First-principles data

| compound | symmetry | case | method | result |
|---|---|---|---|---|
| Sc$_{2}$Co$_{2}$Si | #12 | neutral Si monovacancy (V$_\text{Si}$), calculated in a cell of 35 atoms | PBEsol | density of states within about 0.4 eV of the Fermi level 0.951 states/eV per atom |
| LiTiPtAl | #129 | - | r2SCAN | calculated band gap 0.0 eV |